{"compound": "first transition state for Ta–O bond cleavage in TaO(OH)2-OTaO(OH)2 (Ta2O5 cluster model) by H3PO4 in water", "system": "2 further explicit waters, etchant at 1 mol/L, a path on which the metal first binds the new group; at this point: Ta-O forms", "method": "ωB97M-V/SMD//B3LYP-D4", "Wiberg index of the scissile Ta–O bond to the leaving group": 0.93, "intrinsic atomic orbital partial charge on the central tantalum atom [e]": 2.02, "intrinsic atomic orbital (IAO) charge of the departing oxygen [e]": -0.81, "Wiberg bond index of the forming Ta–O bond": 0.05}